Simulation summary

When Tl2FeF5 (space group P4/mmm) is calculated with LDA+U, the total magnetic moment per atom is 0.00 μB/atom. We ran LDA on KLaAs (space group Imm2) and found that its electronic density of states near the Fermi level (within about 0.2 eV) is 0.619 states/eV per atom. When C28H26Pb2 (space group P-1) is calculated with rVV10, the E_f is 0.06 eV/atom. We ran MACE-MPA-0 (machine-learned potential) on LuAuAg (space group I4mm) and found that its atomic volume is 20.2 A^3/atom. When V7Mo (space group P4/mmm) is calculated with r²SCAN+SOC, the atomic volume is 13.5 A^3/atom. When InGa4AlN6 (space group Pmm2) is calculated with HSE06, the computed electronic band gap is 2.59 eV. When ordered Cd0.125Hg0.375Mg0.5S0.25Se0.75 (space group Cm) (uniaxially strained by -1% along [010]) is calculated with r2SCAN, the computed minimum direct band gap is 0.672 eV. We ran r2SCAN on Y6C2N (space group C2/m) (+3% biaxial strain in the (010) plane) and found that its cell length a is 16.35 Å, its lattice parameter b is 3.545 Å, its length of lattice vector c is 7.529 Å, its density is 4.503 g cm⁻³, its avg. NN distance rNN is 2.470 Å and its shortest Y–X distance (X in the first shell) is 2.459 Å.